Calculated properties

compound  space group  case  method  remark  computed energy band gap [eV]  measured
InPt2SbSr  P21/m, monoclinic  -  HISS+SOC  -  0.00  -
AsCuMg (11-20) surface  P3m1, trigonal  thickness t = 6.2 Å  HSE03  -  0.53  -
Al4CuPdY2 (010) surface  Amm2, orthorhombic  thickness t = 4.2 Å  HSE06  -  0.00  -
MgNa2Se4Si  Fmm2, orthorhombic  -  HSE12  -  2.78  -
AuCuHfTi (110) surface  P4mm, tetragonal  thickness t = 6.9 Å  r2SCAN  -  0.00  -
In2La6N (111) surface  Fm-3m, cubic  thickness t = 5.8 Å  LDA  -  0.00  -
InSn (11-20) surface  P-6m2, hexagonal  thickness t = 4.9 Å  HSE12  -  0.00  bulk InSn (phase not stated): band gap 0 eV (a metal, no gap)
CdC4N2H4Cl2  C2/m, monoclinic  -  r2SCAN+SOC  -  2.88  -
CuMgP (001) surface  P4/nmm, tetragonal  thickness t = 18.3 Å  HSE06  -  0.84  -
VNi2Ga  I4/mmm  (100) surface, 3.9 Å film  HSEsol  -  0.00  -
CrMnNb2 (110) surface  Fm-3m, cubic  thickness t = 6.5 Å  LDA  -  0.00  -
Cl3HMn  P-1, triclinic  -  rVV10  not the ground state  1.60  -
Pb3ZnSTe3  Amm2  (010) surface, 11.8 Å film  HSE06  -  1.64  -
CoCu4Al5  C2/m  (010) surface, 6.0 Å film  r2SCAN  -  0.00  -
AlNbCN  P3m1  (11-20) surface, 8.1 Å film  r2SCAN  -  0.00  -
AgCu2AsS4  Fmm2  -  HSE06  -  1.31  -